DFT results

Task: estimate the DFT-HSE06 result for Ti<sub>3</sub>ZnC [Pm-3m].
Answer: average volume per atom 14 A^3/atom